DFT results

| Formula | Case | Method | Remark | Result |
|---|---|---|---|---|
| hydroxylated monoclinic ZrO₂(001) surface (7.5 bridging OH/nm²) | C atom (in C2H3O2; bonded to 2 O and C) of reacted acetic acid (split into C2H3O2 (on Zr) and H (on O)), coverage 0.93 per nm² | r2SCAN ΔSCF on r2SCAN+rVV10 geometries | not checked against measurements; other products may be lower | initial-state C 1s binding energy shift with respect to C bound to 2 O and another C in gaseous AcOH -0.03 eV |
| clean GaAs(110) slab | C atom (bonded to 2 H, O and C; one of 4 alike) of intact adsorbed Si(OEt)4, coverage 0.74 per nm² | r2SCAN ΔSCF on r2SCAN+rVV10 geometries | not checked against measurements | initial-state part of the C 1s shift (relative to C bonded to 2 H, O and C in gaseous Si(OEt)4) 1.46 eV |
| hydroxyl-terminated hexagonal La₂O₃(0001) with a surface OH density of 10.0 nm⁻² | C atom (in C2H3O2; bonded to 3 H and C) of reacted acetic acid (split into C2H3O2 (on La) and H (on O)), coverage 0.83 per nm² | r2SCAN ΔSCF on r2SCAN+rVV10 geometries | not checked against measurements; one of several forms of this termination; the surface is metastable, as it has a lower form; other products may be lower | initial-state C 1s binding energy shift with respect to C bound to 3 H and another C in gaseous AcOH -0.92 eV |
| Ru(0001)-(2×2) with 0.25 ML of O in hcp sites | C atom (in C6H6, which has no bond to the surface; bonded to H and 2 C; one of 6 alike) of reacted (benzene)(1,3-cyclohexadiene)ruthenium (split into C6H8Ru (on O and Ru) and C6H6 (with no bond to the surface)), coverage 0.99 per nm² | r2SCAN ΔSCF on r2SCAN+rVV10 geometries | not checked against measurements; other products may be lower | initial-state part of the C 1s shift (relative to C bonded to H, 2 C and Ru in gaseous Ru(C6H6)(chd), a mean over 6 such atoms, after adding the adsorbate-free surface's work function) 0.84 eV |
| HfO₂(1̄11) (monoclinic, hydroxylated, 2.3 terminal OH nm⁻² + 2.3 bridging OH nm⁻²) | C atom (bonded to O and Co; C-O 1.14 Å, C-Co 1.78 Å) of intact adsorbed Co(CO)3(NO), coverage 0.76 per nm² | r2SCAN ΔSCF on r2SCAN+rVV10 geometries | not checked against measurements; a bond of the surface opens | initial-state effect on the carbon 1s binding-energy shift with respect to C bound to O and Co in gas-phase Co(CO)₃(NO) -0.56 eV |
| bare Cu(111) | C atom (bonded to 3 H and Si) of intact adsorbed SiMe(OMe)3, coverage 1.14 per nm² | r2SCAN ΔSCF on r2SCAN+rVV10 geometries | not checked against measurements | initial-state part of the C 1s shift (relative to C bonded to 3 H and Si in gaseous SiMe(OMe)3, after adding the adsorbate-free surface's work function) 1.56 eV |
| silanol-terminated SiO₂ (α-cristobalite, (101) face) with 4.9 single ≡Si–OH sites per nm² | C atom (in C2H7NOSb; bonded to 3 H and N; C-N 1.47 Å) of the adsorbed product of the step O-Sb(NMe2)2* + H2O → O-Sb(NMe2)(OH)* + HNMe2 (earlier: Sb(NMe2)3 binds at O-H and loses NMe2 as HNMe2), coverage 0.61 per nm² | r2SCAN ΔSCF on r2SCAN+rVV10 geometries | not checked against measurements; the product may have lower forms | initial-state part of the C 1s shift (relative to C bonded to 3 H and N in gaseous Sb(NMe2)3) 1.37 eV |
| SiO₂/4H-SiC(11̄00) | C atom (bonded to 4 Si at 1.84 to 1.89 Å; 1.9 Å from the defect's centre; 0.3 Å into the 4H-SiC from the interface) at a Si dangling bond (backed by three C) (charge 0; spin moment 1 μB; 0.3 Å into the 4H-SiC from the interface) in a stack | PBEsol ΔSCF on HSE06 geometries | atoms' shifts narrowly missed their lab check; one small model of the interface | initial-state term of the C 1s XPS chemical shift, measured from the mean peak position within the 4H-SiC of the defect-free model 0.01 eV; final-state shift ΔE_final(C 1s) vs. the mean line inside defect-free 4H-SiC 0.17 eV |
| Ge(100)-p(2×2) (clean, buckled dimers) | C atom (bonded to H, C and 2 Co) of intact adsorbed dicobalt hexacarbonyl tert-butylacetylene, coverage 0.78 per nm² | r2SCAN ΔSCF on r2SCAN+rVV10 geometries | not checked against measurements; partly dissociated, with a bond stretched by over 18% | initial-state part of the C 1s shift (relative to C bonded to H, C and 2 Co in gaseous CCTBA) 0.29 eV |
| a-InGaZnO₄ functionalized with OH at 6.9 groups/nm² | C atom (in C5HF6O2; bonded to 3 F and C; one of 2 alike) of reacted hexafluoroacetylacetone (enol) (split into C5HF6O2 (on Ga) and H (on O)), coverage 0.86 per nm² | r2SCAN ΔSCF on r2SCAN+rVV10 geometries | not checked against measurements; one small patch, and a learned potential made the glass; the surface is metastable, as it has a lower form; other products may be lower | initial-state part of the C 1s shift (relative to C bonded to 3 F and C in gaseous Hhfac, a mean over 2 such atoms) -0.41 eV |